DFT results

At the transition-state theory on rev-vdW-DF2//r2SCAN+rVV10 level, the reaction Y-O-H* + Zr(NMe2)4 → Y-O-Zr(NMe2)3* + HNMe2 (next cycle's ligand exchange; following O-H* + YCp3 → O-Y(C5H5)2* + CpH and then O-Y(C5H5)2* + H2O → O-Y(C5H5)(OH)* + CpH and then O-Y(C5H5)(OH)* + H2O → O-Y(OH)2* + CpH; the grafted Y is bonded to three O and one OH of the surface) on SiO2(101) (α-cristobalite, 4.9 single silanols/nm²) (lateral cell size 1.63 nm²) (remark: r2SCAN+rVV10 missed its lab check on barriers; a barrierless path may exist; a lower path may exist; a surface group had already gained or lost an atom, unlike in the equation; the starting fragment isn't quite the equation's) shows a log10 of the rate constant of crossing the barrier in s⁻¹ (from the adsorbed state, 100 °C) of 8.4, a log10 of the rate constant of crossing the barrier in s⁻¹ (from the adsorbed state, 200 °C) of 9.4, a log10 of the rate constant of crossing the barrier in s⁻¹ (from the adsorbed state, 300 °C) of 10.0 and a log10 of the rate constant of crossing the barrier in s⁻¹ (from the adsorbed state, 400 °C) of 10.4. At the transition-state theory on rev-vdW-DF2//r2SCAN+rVV10 level, the reaction Si-H* + Si3H8 → Si-SiH2(SiH3)* + SiH4 (ligand exchange on a hydrogen-ended surface) on Si(100)-(2×1), with one H on each dimer atom (1.18 nm² cell) (remark: not checked against measurements) shows a log10 of the rate constant of crossing the barrier in s⁻¹ (from the adsorbed state, 300 °C) of -6.5 and a log10 of the rate constant of crossing the barrier in s⁻¹ (from the adsorbed state, 400 °C) of -3.8.